Computed values

When a bilayer of BiTeBr (Te-Bi-Br from the bottom) midway between AbC AbC and AbC BcA stacking (sites lettered from the bottom, anions in capitals) is calculated with rev-vdW-DF2 (remark: not checked against measurements; sensitive to the choice of valence shells), the E − E(AbC AbC) is 25.17 meV per unit cell and the distance from the top atomic plane of the lower layer to the bottom atomic plane of the upper layer is 3.233 Å.